{"compound": "(11-20)-oriented V2CS surface", "space_group": "R-3m", "system": "6.1 Å film", "method": "LDA", "remark": "doubtful", "vacuum work function [eV]": 4.21}
{"compound": "(10-10)-oriented CaCuBi surface", "space_group": "P6_3mc", "system": "11.9 Å film", "method": "PBEsol", "remark": "doubtful: the cells may differ in a second way, such as a distortion that only some of them made, so their differences needn't come from the stated change", "vacuum work function [eV]": 3.89}
{"compound": "(0 1 0)-oriented SrAu2Sn2 surface", "space_group": "P2_1/m", "system": "4.6 Å film", "method": "PBEsol", "vacuum work function [eV]": 3.46}
{"compound": "(11-20)-oriented ZrAgAl surface", "space_group": "P-6m2", "system": "6.7 Å film", "method": "LDA", "vacuum work function [eV]": 4.13}
{"compound": "WMo2Ge6", "space_group": "Immm", "system": "(010) surface, 12.3 Å film", "method": "optB88-vdW", "vacuum work function [eV]": 4.52}
{"compound": "(1 1 0)-oriented Hf3Pd5 surface", "space_group": "P4/mmm", "system": "4.8 Å film", "method": "WC", "vacuum work function [eV]": 3.97}
{"compound": "(1 0 0)-oriented ZnAl surface", "space_group": "P4/nmm", "system": "7.0 Å film", "method": "LDA", "vacuum work function [eV]": 4.16}
{"compound": "(10-10)-oriented Ba6IrPt surface", "space_group": "R-3", "system": "11.0 Å film", "method": "r2SCAN", "vacuum work function [eV]": 2.32}
{"compound": "IrRh", "space_group": "Pmmn", "system": "(100) surface, 12.1 Å film", "method": "LDA", "vacuum work function [eV]": 4.86}
{"compound": "Ge2Te3", "system": "sheet", "method": "HSE06", "remark": "doubtful", "vacuum work function [eV]": 5.26}
{"compound": "(11-20)-oriented Ta2BP surface", "space_group": "P6_3/mmc", "system": "5.0 Å film", "method": "PBEsol", "vacuum work function [eV]": 4.39}
{"compound": "(0 0 1)-oriented PdBiAs surface", "space_group": "P2_13", "system": "12.7 Å film", "method": "PBEsol", "vacuum work function [eV]": 4.37}
{"compound": "(0 0 1)-oriented Au5Cu2 surface", "space_group": "C2/c", "system": "7.3 Å film", "method": "HSE06", "remark": "doubtful: the cells may differ in a second way, such as a distortion that only some of them made, so their differences needn't come from the stated change", "vacuum work function [eV]": 4.84}
{"compound": "(1 0 0)-oriented WTaAs3 surface", "space_group": "C2/m", "system": "11.0 Å film", "method": "PBEsol", "vacuum work function [eV]": 4.95}
{"compound": "(0 0 1)-oriented HfRhAl surface", "space_group": "Pnma", "system": "11.2 Å film", "method": "r2SCAN", "vacuum work function [eV]": 3.87}
{"compound": "(1 0 1)-oriented Y5Cu4Al surface", "space_group": "P4/mmm", "system": "10.1 Å film", "method": "optB88-vdW", "vacuum work function [eV]": 3.66}